Computed values

Formula, Symmetry, Theory, net magnetic moment μ [Bohr magnetons per atom]
Ti15NbS32, No. 166, r²SCANh, 0.00